Task: estimate the r²SCAN result for AlScCa₃Sb₄ (space group Pnnm, #58).
Answer: mean atomic volume 29.0 Å3/atom

Task: estimate the r²SCAN+U result for MoNaO₂ (space group R3̄m, #166).
Answer: B0 108 GPa